DFT results

| formula | symmetry | case | theory | remark | result | experiment |
|---|---|---|---|---|---|---|
| MgGe2Se5 | P-1, #2 | - | r2SCAN+rVV10 | - | magnetic moment per atom 0.00 Bohr magnetons per atom | - |
| La3V4O12 | I4/mmm, #139 | - | r2SCAN meta-GGA | - | V/N 11.9 Å³/atom | - |
| Sr7Ga4HfTa4O24 | R3 | - | r2SCAN meta-GGA | - | V/N 12.5 Å³/atom | - |
| CaLaHfB3N6 | P-1 | - | r2SCAN+rVV10 | - | ΔHf -1.53 eV atom⁻¹ | - |
| Cr2Te2S(102) surface | Pbcn, #60 | - | r2SCAN+rVV10 | perhaps lowered by a distortion | surface energy per unit area 0.77 J/m² | - |
| MgTi2VN4 | I-4m2, #119 | - | DFT (PBEsol) | - | volumetric mass density 5.18 g/cc; decomposition energy ΔEd (compound minus competing phases) 55 meV per atom; N(EF) 0.22 per eV per atom | - |
| TiW3Mn4 | Im-3m, #229 | - | r2SCAN meta-GGA | - | volumetric mass density 12.96 g/cc; decomposition energy ΔEd (compound minus competing phases) 157 meV per atom; E_coh 5.08 eV atom⁻¹; N(EF) 0.57 per eV per atom | - |
| BiCuTiO4 | Pca21, #29 | - | r2SCAN+rVV10 | - | volumetric mass density 6.24 g/cc; decomposition energy ΔEd (compound minus competing phases) 103 meV per atom; E_coh 5.26 eV atom⁻¹ | - |
| potassium dimolybdate(110) surface | C2/c, #15 | - | r2SCAN meta-GGA | - | surface energy per unit area 0.25 J/m² | - |
| AlVO3 | R3c, #161 | double counting: following, bands: pbesol, kelvin: 600 | PBEsol+DMFT at 600 K | - | DMFT fractional weight of one magnetic ion species in the states at the poorer gap edge 87 % | - |
| KTP-type NaV(PO4)F | - | - | PBEsol+U+V (each end's U and V by linear response) | - | PBEsol+U+V mean deinsertion voltage from the starting composition to the Na-free host 4.01 V | - |
| rubidium hexafluorosilicate | Fm-3m, #225 | - | r2SCAN+rVV10 | - | shear elastic modulus 10.4 GPa; Young modulus 27.5 GPa | - |
| TiTa3C4 | Pm-3m | - | r2SCAN meta-GGA | - | bulk modulus K 323 GPa | - |
| AgGeF3 | C2/m, #12 | - | r2SCAN meta-GGA | - | volumetric mass density 4.69 g/cc; E_coh 3.78 eV atom⁻¹ | - |
| B2 FeCo | Pm-3m | - | r2SCAN meta-GGA | - | shear elastic modulus 118 GPa; Young modulus 297 GPa | - |
| monoclinic tungsten dioxide | P21/c, #14 | - | r2SCAN meta-GGA | - | volumetric mass density 10.77 g/cc; E_coh 6.64 eV atom⁻¹; N(EF) 0.129 per eV per atom | density 10.82 g/cm³ (monoclinic, X-ray density), cohesive energy 6.6854 eV per atom (monoclinic, 0 K) |